Cu1 Li1 S3 Zr1 in #63 ((001) in-plane biaxial strain of +2.25%, no out-of-plane cell relaxation) was studied in GGA-PBE, where its mean distance to the nearest neighbour equals 2.431 Å, its shortest distance from S to its first shell of neighbours equals 2.280 Å and its longest distance from S to its first shell of neighbours equals 2.339 Å. Within r²SCAN, Ge5 N8 Si1 in #6 ((001) in-plane biaxial strain of +1.6%, no out-of-plane cell relaxation) is found to have a mean distance to the nearest neighbour of 1.822 Å, a shortest distance from Si to its first shell of neighbours of 1.746 Å and a longest distance from Si to its first shell of neighbours of 1.804 Å. GaAlPSb in Pmm2 (on the lattice of GaAlAsSb) was studied in GGA-PBEsol, where its mean distance to the nearest neighbour equals 2.513 Å and its mean distance from the P site to its 4 nearest neighbours equals 2.472 Å. Within GGA-PBEsol, Ru3 Si3 V1 Zr2 in #38 ((001) in-plane biaxial strain of +2%, no out-of-plane cell relaxation) is found to have a mean distance to the nearest neighbour of 2.536 Å, a shortest distance from V to its first shell of neighbours of 2.606 Å and a longest distance from V to its first shell of neighbours of 3.056 Å. Within GGA-PBE, O6 Pb1 Sr1 Ti2 in #225 (uniaxially strained by +1.5% along [111], zero transverse strain) is found to have a mean distance to the nearest neighbour of 2.150 Å, a shortest distance from O to its first shell of neighbours of 1.988 Å and a longest distance from O to its first shell of neighbours of 1.988 Å. Within GGA-PBEsol, alpha-MnS in Fm-3m (on the lattice of MnSe) is found to have a mean distance to the nearest neighbour of 2.617 Å and a mean distance from the S site to its 6 nearest neighbours of 2.617 Å. Al3 Co1 Cu1 in #107 ((001) in-plane biaxial strain of +2%, no out-of-plane cell relaxation) was studied in GGA-PBEsol, where its mean distance to the nearest neighbour equals 2.522 Å, its shortest distance from Co to its first shell of neighbours equals 2.473 Å and its longest distance from Co to its first shell of neighbours equals 2.476 Å. lithium hafnate in #12 ((001) in-plane biaxial strain of +3%, no out-of-plane cell relaxation) was studied in DFT-LDA, where its mean distance to the nearest neighbour equals 2.010 Å, its shortest distance from O to its first shell of neighbours equals 1.966 Å and its longest distance from O to its first shell of neighbours equals 2.181 Å.